Relaxed structures from a DFT study of Si on W's site beside a vacancy of S in free-standing monolayer 2H-WS2

They can include metastable forms and reference structures, such as a clean host or a free molecule. Learned potentials proposed many of the starting structures, and made any amorphous part.

A slab (S71SiW35, charge +2), relaxed in r2SCAN+rVV10:
107
Lattice="19.0199 0 0 -9.5099 16.4717 0 0 0 19" pbc="T T F"
S 6.331 1.842 7.937
S 9.51 1.832 7.933
S 12.689 1.842 7.937
S -1.599 4.627 7.891
S 1.598 4.628 7.891
S 4.763 4.591 7.935
S 7.927 4.572 7.934
S 11.093 4.572 7.934
S 14.257 4.591 7.936
S -3.18 7.349 7.932
S 0 7.334 7.942
S 3.18 7.349 7.932
S 6.342 7.316 7.931
S 9.51 7.305 7.931
S 12.677 7.316 7.931
S 7.918 10.034 7.933
S 11.101 10.034 7.933
S -4.753 10.063 7.93
S -1.584 10.078 7.933
S 1.584 10.078 7.933
S 4.752 10.063 7.93
S 9.51 12.731 7.915
S -6.333 12.778 7.925
S -3.171 12.813 7.938
S 0 12.819 7.934
S 3.17 12.813 7.938
S 6.333 12.779 7.925
S -4.738 15.549 7.93
S 4.738 15.549 7.931
S -1.585 15.563 7.936
S 1.585 15.563 7.936
S 3.125 1.848 7.954
S 15.895 1.848 7.955
S -7.899 15.551 7.951
S 7.899 15.552 7.951
W 6.339 0.005 9.499
W 9.51 0.006 9.499
W 12.681 0.005 9.5
S 0 1.395 9.506
W 7.925 2.746 9.499
W 11.094 2.746 9.499
W 4.746 2.763 9.5
W 14.274 2.763 9.5
W -1.617 2.941 9.501
W 1.617 2.942 9.501
W -3.186 5.528 9.499
W 0 5.487 9.5
W 3.186 5.528 9.499
W 6.345 5.494 9.499
W 9.51 5.484 9.499
W 12.674 5.494 9.499
W 4.763 8.243 9.499
W 7.926 8.215 9.499
W 11.094 8.215 9.499
W 14.257 8.242 9.499
W -1.592 8.254 9.499
W 1.591 8.254 9.499
W 9.51 10.929 9.5
W -3.172 10.981 9.499
W 0 10.99 9.499
W 3.172 10.981 9.499
W 6.333 10.959 9.5
W 12.686 10.959 9.5
W 7.925 13.621 9.501
W 11.095 13.62 9.501
W -4.763 13.719 9.5
W -1.584 13.732 9.499
W 1.584 13.732 9.499
W 4.763 13.719 9.5
Si 9.51 15.67 9.503
W -6.291 16.462 9.501
W 6.291 16.462 9.501
S 3.126 1.849 11.046
S 15.894 1.849 11.047
S 6.332 1.842 11.062
S 9.51 1.832 11.065
S 12.688 1.842 11.062
S -1.599 4.629 11.109
S 1.599 4.629 11.109
S 4.763 4.592 11.063
S 7.927 4.572 11.064
S 11.093 4.572 11.064
S 14.257 4.592 11.063
S -3.18 7.349 11.066
S 0 7.334 11.056
S 3.18 7.349 11.066
S 6.342 7.316 11.067
S 9.51 7.305 11.067
S 12.677 7.316 11.067
S 7.918 10.033 11.066
S 11.102 10.033 11.066
S -4.752 10.063 11.068
S -1.584 10.078 11.065
S 1.584 10.078 11.065
S 4.752 10.063 11.068
S 9.51 12.73 11.087
S -6.332 12.777 11.075
S -3.17 12.812 11.061
S 0 12.819 11.064
S 3.17 12.812 11.061
S 6.332 12.778 11.075
S -7.897 15.55 11.052
S -4.737 15.549 11.07
S 4.737 15.549 11.07
S -1.585 15.563 11.063
S 1.584 15.563 11.063
S 7.898 15.55 11.053

A slab (S71SiW35, charge +2, net moment 2 μB), relaxed in r2SCAN+rVV10:
107
Lattice="19.0199 0 0 -9.5099 16.4717 0 0 0 19" pbc="T T F"
S 9.509 1.834 7.95
S 12.669 1.845 7.95
S 3.183 1.856 7.937
S 15.836 1.856 7.937
S -1.613 4.591 7.935
S 1.612 4.591 7.936
S -3.179 7.336 7.947
S 3.178 7.336 7.947
S 6.342 7.317 7.948
S 9.509 7.31 7.945
S 12.676 7.317 7.948
S 7.917 10.037 7.933
S 11.102 10.037 7.933
S -4.751 10.057 7.937
S -1.583 10.063 7.943
S 1.582 10.063 7.943
S 4.75 10.057 7.937
S 9.51 12.74 7.891
S -6.324 12.776 7.911
S -3.164 12.805 7.938
S -0.001 12.809 7.941
S 3.163 12.805 7.938
S 6.323 12.776 7.911
S -7.869 15.548 7.886
S -4.719 15.548 7.925
S 4.718 15.548 7.925
S 7.868 15.548 7.885
S -1.578 15.559 7.942
S 1.577 15.559 7.942
S 6.349 1.845 7.95
S 4.766 4.595 7.962
S 7.928 4.577 7.954
S 11.091 4.578 7.953
S 14.253 4.595 7.962
S 0 7.309 7.965
S 0 1.46 9.157
Si 9.509 15.728 9.381
W 3.232 0.007 9.476
W 6.351 0.004 9.504
W 9.509 0 9.509
W 12.668 0.003 9.503
W 15.787 0.007 9.476
W 7.932 2.749 9.516
W 11.087 2.749 9.515
W 4.765 2.753 9.517
W 14.254 2.753 9.516
W 1.703 2.869 9.53
W 17.315 2.869 9.529
W -3.187 5.529 9.526
W -0.001 5.467 9.519
W 3.186 5.529 9.527
W 6.35 5.498 9.519
W 9.509 5.49 9.516
W 12.669 5.498 9.519
W -1.592 8.242 9.512
W 1.591 8.242 9.512
W 4.76 8.242 9.511
W 7.926 8.226 9.508
W 11.092 8.226 9.508
W 14.259 8.242 9.511
W 9.509 10.948 9.488
W -3.171 10.978 9.502
W -0.001 10.981 9.505
W 3.17 10.978 9.502
W 6.335 10.967 9.496
W 12.684 10.967 9.496
W 7.92 13.645 9.463
W 11.099 13.645 9.463
W -4.761 13.718 9.49
W -1.583 13.726 9.502
W 1.582 13.726 9.502
W 4.76 13.718 9.489
S -7.939 15.597 10.976
S 7.938 15.597 10.976
S 3.174 1.82 11.074
S 6.349 1.832 11.074
S 9.51 1.826 11.077
S 12.67 1.832 11.074
S 15.845 1.821 11.074
S -1.6 4.607 11.114
S 1.599 4.607 11.115
S 4.769 4.591 11.079
S 7.93 4.576 11.082
S 11.089 4.576 11.081
S 14.249 4.59 11.079
S -3.181 7.35 11.084
S -0.001 7.319 11.064
S 6.345 7.327 11.078
S 9.509 7.319 11.077
S 12.674 7.327 11.078
S 3.18 7.35 11.085
S -4.758 10.071 11.07
S -1.586 10.073 11.069
S 1.585 10.073 11.069
S 4.756 10.072 11.07
S 7.923 10.056 11.062
S 11.096 10.056 11.062
S -6.346 12.8 11.055
S -3.175 12.811 11.058
S 0 12.812 11.065
S 3.174 12.811 11.058
S 6.345 12.8 11.055
S 9.509 12.769 11.051
S -4.745 15.545 11.056
S 4.744 15.545 11.055
S -1.584 15.553 11.068
S 1.583 15.553 11.068

A slab (S71SiW35), relaxed in r2SCAN+rVV10:
107
Lattice="19.0199 0 0 -9.5099 16.4717 0 0 0 19" pbc="T T F"
S 3.22 1.868 7.925
S 15.8 1.868 7.926
S -1.614 4.567 7.949
S 1.614 4.567 7.949
S 7.917 10.048 7.946
S 11.103 10.048 7.946
S -6.316 12.782 7.916
S -3.159 12.801 7.948
S 3.159 12.802 7.948
S 6.316 12.782 7.917
S 9.51 12.759 7.906
S -7.861 15.555 7.884
S -4.714 15.552 7.931
S 4.714 15.552 7.931
S 7.861 15.555 7.884
S 6.363 1.84 7.957
S 9.51 1.833 7.962
S 12.657 1.84 7.958
S 4.769 4.599 7.975
S 7.93 4.581 7.966
S 11.09 4.581 7.966
S 14.25 4.599 7.976
S -3.175 7.327 7.958
S 0 7.296 7.972
S 3.175 7.327 7.958
S 6.342 7.321 7.962
S 9.51 7.318 7.961
S 12.678 7.321 7.962
S -4.748 10.057 7.952
S -1.581 10.055 7.954
S 1.581 10.055 7.955
S 4.748 10.057 7.952
S 0 12.803 7.952
S -1.573 15.554 7.95
S 1.574 15.554 7.951
S 0 1.497 9.009
Si 9.51 15.767 9.363
W 3.243 0.046 9.477
W 15.777 0.046 9.477
W 7.934 2.75 9.527
W 11.086 2.75 9.527
W 1.736 2.815 9.533
W 4.786 2.754 9.525
W 14.234 2.754 9.526
W 17.283 2.815 9.533
W -3.176 5.52 9.538
W 0 5.452 9.526
W 3.176 5.52 9.538
W 6.353 5.501 9.532
W 9.51 5.494 9.53
W 12.667 5.501 9.532
W -4.756 8.239 9.525
W -1.59 8.232 9.524
W 1.59 8.232 9.524
W 4.756 8.239 9.525
W 7.925 8.235 9.522
W 11.095 8.235 9.521
W -6.333 10.977 9.507
W -3.165 10.975 9.515
W 0 10.975 9.517
W 3.165 10.975 9.515
W 6.333 10.977 9.507
W 9.51 10.961 9.499
W -4.755 13.719 9.498
W -1.581 13.723 9.513
W 1.581 13.723 9.514
W 4.755 13.719 9.498
W 7.905 13.666 9.468
W 11.115 13.665 9.467
W -3.152 16.466 9.513
W 0 16.468 9.52
W 3.152 16.466 9.513
S 9.51 12.795 11.048
S -7.952 15.626 10.957
S 7.952 15.626 10.958
S 3.21 1.822 11.093
S 6.36 1.826 11.086
S 9.51 1.825 11.089
S 12.659 1.826 11.087
S 15.809 1.822 11.094
S -1.596 4.577 11.116
S 1.596 4.577 11.116
S 4.771 4.59 11.089
S 7.931 4.579 11.095
S 11.088 4.579 11.095
S 14.249 4.59 11.09
S -3.175 7.339 11.098
S 0 7.301 11.075
S 3.175 7.339 11.098
S 6.344 7.331 11.091
S 9.51 7.327 11.088
S 12.676 7.331 11.091
S -4.755 10.073 11.08
S -1.583 10.064 11.083
S 1.583 10.064 11.083
S 4.755 10.073 11.08
S 7.924 10.069 11.073
S 11.096 10.069 11.073
S -6.342 12.814 11.066
S -3.173 12.81 11.069
S 0 12.806 11.078
S 3.173 12.81 11.07
S 6.343 12.814 11.067
S -1.581 15.549 11.082
S 1.581 15.549 11.082
S -4.747 15.551 11.062
S 4.747 15.551 11.062

A slab (S71SiW35, net moment 2 μB), relaxed in r2SCAN+rVV10:
107
Lattice="19.0199 0 0 -9.5099 16.4717 0 0 0 19" pbc="T T F"
S 3.221 1.825 7.915
S 6.366 1.83 7.939
S 9.51 1.827 7.94
S 12.653 1.831 7.938
S 15.798 1.824 7.915
S -1.606 4.597 7.905
S 1.606 4.596 7.906
S 4.771 4.594 7.947
S 7.931 4.578 7.941
S 11.088 4.578 7.941
S 14.249 4.594 7.946
S -3.179 7.345 7.932
S 3.179 7.345 7.933
S 6.344 7.326 7.941
S 9.51 7.321 7.942
S 12.675 7.326 7.941
S -4.754 10.069 7.94
S -1.583 10.066 7.94
S 1.582 10.066 7.94
S 4.754 10.069 7.94
S 7.92 10.056 7.941
S 11.099 10.057 7.941
S -6.335 12.8 7.931
S -3.165 12.805 7.944
S 0 12.807 7.941
S 3.165 12.805 7.943
S 6.334 12.799 7.931
S 9.51 12.773 7.927
S -4.722 15.543 7.935
S 4.721 15.542 7.935
S -1.576 15.55 7.939
S 1.575 15.55 7.939
S 0 7.308 7.953
S -7.904 15.594 7.959
S 7.904 15.593 7.959
W 3.248 0.019 9.501
W 15.771 0.017 9.501
S -0.001 1.524 9.496
W 4.79 2.747 9.503
W 7.937 2.747 9.505
W 11.083 2.747 9.505
W 14.23 2.746 9.502
W 1.783 2.861 9.499
W 17.236 2.863 9.498
W -3.182 5.533 9.502
W 0 5.46 9.5
W 3.182 5.533 9.502
W 6.353 5.5 9.505
W 9.51 5.493 9.506
W 12.667 5.499 9.504
W -4.759 8.245 9.505
W -1.593 8.24 9.503
W 1.593 8.24 9.503
W 4.759 8.245 9.505
W 7.926 8.234 9.506
W 11.094 8.234 9.506
W -6.335 10.979 9.505
W -3.167 10.977 9.505
W 0 10.979 9.505
W 3.167 10.977 9.505
W 6.335 10.978 9.505
W 9.51 10.96 9.505
W -4.754 13.718 9.504
W -1.58 13.723 9.505
W 1.58 13.723 9.505
W 4.753 13.718 9.504
W 7.919 13.665 9.503
W 11.1 13.665 9.503
Si 9.509 15.784 9.499
W -3.15 16.466 9.504
W 0 16.468 9.506
W 3.149 16.466 9.504
S -7.906 15.596 11.041
S 7.905 15.596 11.041
S 3.218 1.826 11.087
S 6.364 1.831 11.07
S 9.51 1.827 11.071
S 12.656 1.831 11.069
S 15.801 1.825 11.086
S -1.604 4.595 11.095
S 1.604 4.594 11.095
S 4.769 4.593 11.06
S 7.931 4.578 11.07
S 11.089 4.578 11.07
S 14.251 4.593 11.059
S -3.178 7.343 11.074
S 0 7.306 11.051
S 3.177 7.343 11.074
S 6.343 7.325 11.07
S 9.51 7.321 11.07
S 12.676 7.325 11.069
S -4.754 10.069 11.07
S -1.583 10.064 11.069
S 1.582 10.064 11.069
S 4.754 10.069 11.07
S 7.92 10.057 11.069
S 11.099 10.057 11.069
S -6.336 12.801 11.077
S -3.166 12.806 11.067
S 0 12.806 11.07
S 3.166 12.806 11.066
S 6.335 12.801 11.077
S 9.51 12.775 11.08
S -4.725 15.544 11.072
S 4.724 15.544 11.071
S -1.577 15.551 11.071
S 1.576 15.551 11.071

A slab (S71SiW35, charge +1, net moment 1 μB), relaxed in r2SCAN+rVV10:
107
Lattice="19.0199 0 0 -9.5099 16.4717 0 0 0 19" pbc="T T F"
S 6.351 1.843 7.944
S 9.51 1.833 7.945
S 12.669 1.843 7.944
S 3.187 1.858 7.93
S 15.833 1.858 7.931
S -1.61 4.59 7.925
S 1.61 4.59 7.925
S 7.929 4.577 7.949
S 11.091 4.577 7.949
S -3.177 7.336 7.942
S 3.177 7.336 7.942
S 6.342 7.317 7.944
S 9.51 7.31 7.943
S 12.678 7.317 7.944
S 7.916 10.038 7.931
S 11.103 10.038 7.931
S -4.749 10.058 7.935
S -1.582 10.064 7.939
S 1.582 10.064 7.939
S 4.749 10.058 7.935
S 9.51 12.739 7.891
S -6.322 12.778 7.908
S -3.163 12.805 7.935
S 0 12.81 7.937
S 3.163 12.805 7.935
S 6.322 12.778 7.909
S -7.869 15.549 7.888
S -4.719 15.55 7.92
S 4.719 15.55 7.92
S 7.869 15.549 7.888
S -1.577 15.558 7.938
S 1.577 15.558 7.938
S 4.766 4.596 7.956
S 14.253 4.596 7.957
S 0 7.31 7.956
S 0 1.454 9.176
Si 9.509 15.722 9.386
W 3.234 0.015 9.474
W 6.35 0 9.501
W 9.51 0.001 9.506
W 12.669 0 9.501
W 15.786 0.015 9.474
W 7.931 2.748 9.512
W 11.089 2.748 9.512
W 4.77 2.756 9.511
W 14.25 2.756 9.511
W 1.701 2.868 9.521
W 17.319 2.868 9.521
W -3.182 5.527 9.521
W 0 5.467 9.512
W 3.182 5.527 9.521
W 6.35 5.498 9.515
W 9.51 5.49 9.513
W 12.67 5.498 9.515
W -4.759 8.241 9.508
W -1.591 8.241 9.508
W 1.591 8.241 9.508
W 4.759 8.241 9.508
W 7.925 8.226 9.506
W 11.094 8.226 9.506
W 9.51 10.946 9.488
W -6.333 10.969 9.495
W -3.169 10.978 9.501
W 0 10.981 9.503
W 3.169 10.978 9.501
W 6.333 10.969 9.495
W 7.919 13.644 9.464
W 11.101 13.644 9.463
W -4.758 13.72 9.488
W -1.582 13.727 9.5
W 1.582 13.727 9.5
W 4.758 13.72 9.489
S -7.935 15.597 10.976
S 7.936 15.597 10.976
S 3.177 1.826 11.07
S 6.349 1.831 11.072
S 9.51 1.827 11.075
S 12.67 1.831 11.072
S 15.843 1.826 11.071
S -1.597 4.605 11.112
S 1.598 4.604 11.112
S 4.768 4.591 11.075
S 7.93 4.576 11.079
S 11.09 4.576 11.079
S 14.252 4.591 11.076
S -3.178 7.347 11.081
S 0 7.316 11.062
S 3.178 7.347 11.081
S 6.344 7.326 11.076
S 9.51 7.319 11.075
S 12.676 7.326 11.076
S -4.755 10.071 11.068
S -1.584 10.071 11.069
S 1.584 10.071 11.069
S 4.755 10.071 11.068
S 7.922 10.055 11.062
S 11.098 10.055 11.062
S -6.343 12.801 11.056
S -3.173 12.811 11.058
S 0 12.812 11.065
S 3.173 12.811 11.058
S 6.343 12.801 11.057
S 9.51 12.769 11.051
S -4.744 15.548 11.056
S 4.744 15.548 11.057
S -1.583 15.554 11.067
S 1.583 15.554 11.068

A slab (S71SiW35, charge +1, net moment 3 μB), relaxed in r2SCAN+rVV10:
107
Lattice="19.0199 0 0 -9.5099 16.4717 0 0 0 19" pbc="T T F"
S 3.213 1.814 7.916
S 6.364 1.832 7.933
S 9.51 1.827 7.933
S 12.656 1.833 7.936
S 15.805 1.814 7.92
S -1.611 4.607 7.904
S 1.61 4.608 7.902
S 4.774 4.593 7.94
S 7.932 4.577 7.935
S 11.088 4.577 7.937
S 14.245 4.593 7.943
S -3.183 7.346 7.93
S 3.182 7.347 7.928
S 6.346 7.325 7.934
S 9.51 7.318 7.934
S 12.673 7.325 7.935
S -4.757 10.069 7.933
S -1.584 10.067 7.935
S 1.583 10.068 7.935
S 4.756 10.069 7.933
S 7.921 10.053 7.936
S 11.098 10.053 7.936
S -6.34 12.797 7.928
S -3.167 12.804 7.938
S 0 12.809 7.936
S 3.166 12.805 7.939
S 6.339 12.797 7.93
S 9.509 12.767 7.922
S -4.72 15.536 7.93
S 4.72 15.537 7.933
S -1.577 15.552 7.936
S 1.577 15.552 7.937
S -0.001 7.314 7.954
S -7.905 15.587 7.956
S 7.904 15.588 7.959
W 6.356 0 9.5
W 9.509 -0.001 9.501
W 12.663 0 9.503
S -0.001 1.552 9.501
W 4.786 2.744 9.499
W 7.938 2.745 9.5
W 11.081 2.745 9.502
W 14.233 2.745 9.503
W 1.795 2.888 9.499
W 17.223 2.889 9.502
W -3.193 5.533 9.501
W 0 5.461 9.5
W 3.192 5.533 9.499
W 6.353 5.499 9.499
W 9.509 5.493 9.501
W 12.666 5.499 9.501
W -1.595 8.243 9.5
W 1.594 8.243 9.499
W 4.763 8.246 9.499
W 7.927 8.23 9.5
W 11.092 8.23 9.501
W 14.256 8.247 9.5
W -6.337 10.975 9.501
W -3.17 10.977 9.5
W 0 10.981 9.5
W 3.17 10.977 9.5
W 6.336 10.975 9.501
W 9.509 10.956 9.501
W -4.757 13.715 9.5
W -1.581 13.722 9.5
W 1.581 13.722 9.501
W 4.756 13.715 9.502
W 7.925 13.661 9.503
W 11.094 13.66 9.501
Si 9.509 15.785 9.5
W -6.256 16.469 9.5
W 6.255 16.469 9.504
S 0 7.314 11.045
S -7.905 15.588 11.045
S 7.906 15.588 11.048
S 3.213 1.815 11.083
S 6.363 1.833 11.067
S 9.509 1.827 11.069
S 12.655 1.833 11.07
S 15.806 1.816 11.086
S -1.61 4.609 11.098
S 1.61 4.608 11.095
S 4.773 4.593 11.058
S 7.931 4.577 11.065
S 11.087 4.577 11.066
S 14.246 4.594 11.061
S -3.183 7.347 11.071
S 3.182 7.346 11.07
S 6.345 7.324 11.065
S 9.509 7.318 11.067
S 12.673 7.325 11.067
S -4.757 10.069 11.067
S -1.584 10.067 11.065
S 1.583 10.067 11.065
S 4.755 10.068 11.067
S 7.921 10.052 11.066
S 11.098 10.053 11.066
S -6.339 12.796 11.073
S -3.167 12.804 11.062
S -0.001 12.808 11.065
S 3.166 12.803 11.063
S 6.338 12.796 11.075
S 9.51 12.767 11.081
S -4.721 15.537 11.07
S 4.719 15.536 11.074
S -1.578 15.552 11.066
S 1.576 15.552 11.067

A slab (S71SiW35, net moment 2 μB), relaxed in HSE06:
107
Lattice="18.9535 0 0 -9.4768 16.4142 0 0 0 19" pbc="T T F"
S 3.212 1.822 7.918
S 6.343 1.824 7.935
S 9.477 1.821 7.934
S 12.611 1.824 7.935
S 15.743 1.817 7.919
S -1.601 4.585 7.909
S 1.603 4.58 7.91
S 4.753 4.579 7.946
S 7.904 4.562 7.935
S 11.051 4.562 7.936
S 14.202 4.578 7.945
S -3.166 7.32 7.932
S 3.167 7.318 7.931
S 6.322 7.3 7.936
S 9.477 7.295 7.936
S 12.632 7.3 7.936
S -4.737 10.034 7.936
S -1.577 10.029 7.937
S 1.577 10.029 7.937
S 4.737 10.033 7.936
S 7.893 10.021 7.937
S 11.061 10.021 7.937
S 9.477 12.726 7.926
S -6.312 12.755 7.928
S -3.156 12.762 7.939
S 0 12.761 7.936
S 3.155 12.76 7.939
S 6.312 12.753 7.928
S -4.71 15.491 7.934
S -1.571 15.496 7.934
S 1.57 15.496 7.934
S 4.706 15.488 7.933
S 0.001 7.28 7.954
S -7.88 15.54 7.965
S 7.875 15.536 7.963
W 3.234 0.023 9.499
W 15.717 0.014 9.499
S -0.001 1.511 9.504
W 4.775 2.74 9.497
W 7.91 2.738 9.495
W 11.044 2.737 9.495
W 14.179 2.738 9.497
W 1.771 2.847 9.501
W 17.179 2.856 9.5
W 0.003 5.441 9.5
W -3.173 5.516 9.499
W 3.172 5.515 9.498
W 6.332 5.481 9.496
W 9.477 5.474 9.495
W 12.623 5.48 9.496
W -4.743 8.217 9.497
W -1.586 8.212 9.498
W 1.587 8.211 9.498
W 4.743 8.216 9.497
W 7.898 8.204 9.496
W 11.056 8.204 9.496
W -6.312 10.94 9.497
W -3.156 10.94 9.497
W 0 10.941 9.497
W 3.156 10.939 9.497
W 6.312 10.938 9.497
W 9.477 10.92 9.497
W 7.891 13.612 9.498
W 11.062 13.613 9.498
W -4.738 13.671 9.497
W -1.575 13.675 9.496
W 1.574 13.675 9.496
W 4.736 13.669 9.497
Si 9.477 15.726 9.499
W -3.139 16.408 9.496
W -0.001 16.41 9.495
W 3.138 16.408 9.496
S 4.755 4.579 11.049
S 14.199 4.579 11.049
S 0.001 7.282 11.043
S -7.879 15.538 11.033
S 7.874 15.535 11.035
S 3.215 1.823 11.08
S 6.345 1.824 11.057
S 9.477 1.821 11.056
S 12.609 1.824 11.057
S 15.74 1.817 11.078
S -1.602 4.587 11.091
S 1.604 4.582 11.09
S 7.905 4.562 11.055
S 11.05 4.562 11.055
S -3.167 7.321 11.064
S 3.168 7.319 11.064
S 6.323 7.3 11.056
S 9.477 7.294 11.055
S 12.632 7.3 11.056
S -4.737 10.034 11.057
S -1.577 10.031 11.057
S 1.577 10.031 11.057
S 4.737 10.033 11.057
S 7.893 10.02 11.056
S 11.061 10.02 11.056
S 9.477 12.726 11.069
S -6.312 12.754 11.066
S -3.155 12.762 11.053
S 0 12.762 11.056
S 3.154 12.76 11.053
S 6.311 12.752 11.066
S -4.708 15.491 11.06
S -1.571 15.496 11.057
S 1.569 15.496 11.057
S 4.704 15.487 11.061

A slab (S71SiW35, charge -1, net moment 1 μB), relaxed in r2SCAN+rVV10:
107
Lattice="19.0199 0 0 -9.5099 16.4717 0 0 0 19" pbc="T T F"
S 3.253 1.83 7.893
S 6.379 1.826 7.927
S 9.511 1.825 7.934
S 12.642 1.826 7.934
S 15.766 1.83 7.903
S -1.61 4.568 7.912
S 1.608 4.57 7.908
S 4.775 4.594 7.941
S 7.934 4.582 7.931
S 11.088 4.581 7.934
S 14.245 4.592 7.949
S -3.176 7.335 7.926
S 3.176 7.337 7.922
S 6.345 7.331 7.931
S 9.51 7.329 7.935
S 12.676 7.33 7.935
S -4.753 10.069 7.934
S -1.581 10.056 7.932
S 1.581 10.057 7.932
S 4.753 10.071 7.934
S 7.921 10.069 7.935
S 11.098 10.069 7.935
S -6.331 12.808 7.923
S -3.162 12.802 7.935
S 0.001 12.8 7.934
S 3.163 12.804 7.938
S 6.33 12.809 7.927
S 9.509 12.797 7.932
S -4.719 15.546 7.93
S -1.572 15.545 7.93
S 1.574 15.545 7.933
S 4.72 15.547 7.938
S -0.001 7.29 7.95
S -7.904 15.611 7.962
S 7.903 15.613 7.968
W 3.261 0.048 9.496
W 15.759 0.048 9.505
S -0.001 1.542 9.506
W 4.81 2.742 9.494
W 7.94 2.748 9.495
W 11.079 2.749 9.499
W 14.21 2.742 9.503
W 1.823 2.817 9.496
W 17.196 2.817 9.504
W 0 5.44 9.497
W -3.177 5.529 9.5
W 3.177 5.529 9.494
W 6.357 5.504 9.494
W 9.51 5.498 9.496
W 12.663 5.504 9.499
W -4.756 8.243 9.497
W -1.593 8.231 9.497
W 1.592 8.231 9.495
W 4.756 8.243 9.495
W 7.925 8.243 9.496
W 11.095 8.243 9.497
W -6.334 10.987 9.497
W -3.163 10.974 9.496
W 0 10.971 9.497
W 3.163 10.974 9.498
W 6.334 10.986 9.499
W 9.51 10.974 9.499
W -7.902 13.685 9.499
W -4.749 13.717 9.496
W -1.578 13.719 9.497
W 1.578 13.718 9.5
W 4.748 13.717 9.502
W 7.903 13.685 9.502
Si 9.511 15.808 9.499
W -3.141 16.462 9.495
W 0 16.462 9.498
W 3.14 16.462 9.502
S 4.774 4.594 11.046
S 0 7.291 11.042
S -7.904 15.612 11.034
S 7.907 15.611 11.039
S 3.254 1.831 11.097
S 6.378 1.827 11.063
S 9.508 1.826 11.062
S 12.639 1.827 11.07
S 15.765 1.831 11.107
S -1.608 4.573 11.088
S 1.611 4.571 11.082
S 7.932 4.582 11.059
S 11.086 4.583 11.062
S 14.245 4.595 11.053
S -3.176 7.338 11.07
S 3.176 7.336 11.066
S 6.344 7.33 11.058
S 9.509 7.329 11.059
S 12.675 7.331 11.061
S -4.753 10.07 11.06
S -1.581 10.057 11.061
S 1.58 10.055 11.061
S 4.752 10.068 11.06
S 7.922 10.067 11.061
S 11.099 10.068 11.061
S -6.329 12.808 11.072
S -3.163 12.802 11.058
S -0.001 12.799 11.061
S 3.161 12.801 11.062
S 6.331 12.806 11.075
S 9.511 12.796 11.068
S -4.719 15.546 11.062
S -1.574 15.545 11.064
S 1.571 15.544 11.067
S 4.718 15.545 11.069

A slab (S71SiW35, charge -1, net moment 1 μB), relaxed in r2SCAN+rVV10:
107
Lattice="19.0199 0 0 -9.5099 16.4717 0 0 0 19" pbc="T T F"
S 3.187 1.882 7.944
S 15.833 1.881 7.947
S -6.315 12.776 7.944
S 6.314 12.776 7.945
S 9.509 12.759 7.928
S -7.838 15.521 7.859
S -4.705 15.546 7.938
S 4.705 15.546 7.941
S 7.837 15.522 7.861
S 6.351 1.842 7.985
S 9.51 1.836 7.997
S 12.669 1.841 7.987
S -1.591 4.572 7.98
S 1.59 4.572 7.979
S 4.757 4.597 8.005
S 7.926 4.582 8.005
S 11.095 4.581 8.006
S 14.262 4.597 8.008
S -3.167 7.321 8.003
S 0 7.315 8.008
S 3.167 7.321 8.002
S 6.337 7.32 8.004
S 9.51 7.316 8.005
S 12.683 7.319 8.006
S 7.916 10.046 7.985
S 11.103 10.045 7.986
S -4.746 10.053 7.993
S -1.581 10.059 7.996
S 1.581 10.059 7.996
S 4.746 10.054 7.993
S -3.156 12.799 7.981
S 0 12.803 7.988
S 3.156 12.799 7.982
S -1.571 15.554 7.981
S 1.572 15.554 7.982
S 0 1.546 8.465
Si 9.51 15.896 9.278
W 3.238 0.043 9.466
W 15.781 0.043 9.469
W 1.632 2.797 9.538
W 4.758 2.754 9.544
W 14.261 2.753 9.546
W 17.388 2.797 9.539
W -6.332 10.98 9.543
W 6.332 10.98 9.544
W 9.51 10.969 9.532
W -4.756 13.724 9.52
W -1.581 13.726 9.546
W 1.581 13.726 9.547
W 4.755 13.724 9.522
W 7.911 13.68 9.478
W 11.109 13.68 9.477
W -3.16 16.464 9.534
W 3.16 16.464 9.537
W 7.925 2.747 9.559
W 11.094 2.747 9.561
W -3.159 5.501 9.573
W 0 5.472 9.561
W 3.158 5.501 9.571
W 6.341 5.496 9.568
W 9.51 5.491 9.569
W 12.678 5.496 9.57
W -4.751 8.236 9.567
W -1.586 8.236 9.566
W 1.586 8.236 9.565
W 4.75 8.236 9.566
W 7.923 8.234 9.563
W 11.097 8.234 9.563
W -3.166 10.978 9.554
W 0 10.979 9.558
W 3.166 10.978 9.554
W 0 16.47 9.552
S -7.989 15.674 10.909
S 7.99 15.674 10.911
S 3.146 1.823 11.082
S 6.335 1.822 11.108
S 9.509 1.826 11.12
S 12.684 1.823 11.111
S 15.874 1.823 11.085
S -1.566 4.56 11.141
S 1.567 4.56 11.14
S 4.753 4.574 11.121
S 7.924 4.572 11.129
S 11.095 4.573 11.13
S 14.266 4.575 11.123
S -3.166 7.325 11.134
S 0 7.311 11.12
S 3.167 7.324 11.133
S 6.339 7.326 11.13
S 9.509 7.325 11.128
S 12.681 7.326 11.131
S -4.755 10.075 11.119
S -1.585 10.07 11.123
S 1.584 10.07 11.123
S 4.755 10.075 11.119
S 7.925 10.076 11.109
S 11.095 10.076 11.109
S -6.353 12.833 11.087
S -3.179 12.82 11.101
S -0.001 12.814 11.114
S 3.178 12.819 11.102
S 6.353 12.832 11.088
S 9.51 12.822 11.065
S -4.767 15.561 11.075
S -1.589 15.555 11.109
S 1.587 15.555 11.111
S 4.766 15.56 11.078
